{"compound": "MoCr", "space_group": "Pm3̄m, no. 221", "method": "WC", "remark": "doubtful", "density of states within about 0.4 eV of the Fermi level [states/eV per atom]": 0.690, "energy of mixing from Cr and Mo in the Im-3m structure [meV/atom]": 60.18}
{"compound": "C15 Zn₂Hf", "space_group": "Fd3̄m, no. 227", "system": "indium substituting for zinc (In_Zn), 1-in-16 replacement", "method": "r2SCAN", "density of states within about 0.4 eV of the Fermi level [states/eV per atom]": 0.806}
{"compound": "MnNa₄N₂S", "space_group": "P4/mmm, no. 123", "system": "neutral vacancy on the sodium sublattice (V_Na) (10-fold site), supercell of 32 atoms", "method": "MS2", "density of states within about 0.4 eV of the Fermi level [states/eV per atom]": 0.275, "spin polarisation near the Fermi level [%]": 61.64, "largest spin moment on one atom [μB]": 1.716}
{"compound": "Ni", "space_group": "I4/mmm", "system": "Zn substituting for Ni, under +1.5% of biaxial strain in the (001) plane, 3.7% Zn", "method": "PBE", "density of states within about 0.4 eV of the Fermi level [states/eV per atom]": 1.512, "spin polarisation near the Fermi level [%]": -65.68, "net spin moment of the cell [μB]": 15.63, "largest spin moment on one atom [μB]": 0.661}
{"compound": "Si7C", "space_group": "P-43m", "system": "B substituting for C, 1 in 4", "method": "PBEsol", "remark": "doubtful", "density of states within about 0.4 eV of the Fermi level [states/eV per atom]": 0.143}
{"compound": "NiCo₃Si₈", "space_group": "Pm3̄m, no. 221", "system": "arsenic substituting for silicon (As_Si), 6.25% As substitution", "method": "LDA", "density of states within about 0.4 eV of the Fermi level [states/eV per atom]": 0.243}
{"compound": "MoW₂C₃", "space_group": "P6̄m2, no. 187", "system": "neutral vacancy on the carbon sublattice (V_C) (next to 3 Mo and 3 W), supercell of 24 atoms", "method": "PBE", "density of states within about 0.4 eV of the Fermi level [states/eV per atom]": 0.322}
{"compound": "ZrHfN₂", "space_group": "P6̄m2, no. 187", "system": "neutral vacancy on the hafnium sublattice (V_Hf), supercell of 36 atoms", "method": "LDA", "density of states within about 0.4 eV of the Fermi level [states/eV per atom]": 0.264}